With r2SCAN, we obtain for the La-Ru-Sn compound La3Ru2Sn7 (space group #65) a V_zz(Ru) of -2.29 ×10²¹ V/m², an EFG asymmetry parameter η at the Ru site of 0.17, a Ru NQCC (absolute value) of 25.5 MHz and a highest Ru NQR frequency of 7.59 MHz. Calculations on the Mg-Pt-In compound MgPtIn (space group #189) with r2SCAN yield a V_zz(Mg) of -0.53 ×10²¹ V/m², an EFG asymmetry parameter η at the Mg site of 0.34, a Mg NQCC (absolute value) of 2.55 MHz, a highest Mg NQR frequency of 0.749 MHz, a V_zz(In) of 7.34 ×10²¹ V/m² and an EFG asymmetry parameter η at the In site of 0.91. With r2SCAN, we obtain for Cs2Pb(CO3)2 (space group #166) a V_zz(Cs) of 10.4 ×10²¹ V/m², an EFG asymmetry parameter η at the Cs site of 0.00, a Cs NQCC (absolute value) of 0.865 MHz, a highest Cs NQR frequency of 0.185 MHz, a V_zz(Pb) of 12.6 ×10²¹ V/m² and an EFG asymmetry parameter η at the Pb site of 0.00. With r2SCAN, we obtain for Sc2RuAl4Ge2 (scandium ruthenium aluminum germanide) (space group #139) a V_zz(Ge) of -1.22 ×10²¹ V/m², an EFG asymmetry parameter η at the Ge site of 0.00, a Ge NQCC (absolute value) of 5.78 MHz and a highest Ge NQR frequency of 0.964 MHz.